Computed values

| compound | functional | remark | ΔEv (film relative to the substrate) [eV] | ΔEc (film relative to the substrate) [eV] |
|---|---|---|---|---|
| monoclinic ZnV₂O₆(001)/orthorhombic ZnSiN₂(100) heterostructure | r2SCAN+rVV10 with HSE06 band edges | - | -1.02 | -2.32 |
| I-42d CuInS2(110) on I-42d ZnSnP2(110) | r2SCAN+rVV10 with HSE06 band edges | not checked against measurements | -0.18 | -0.70 |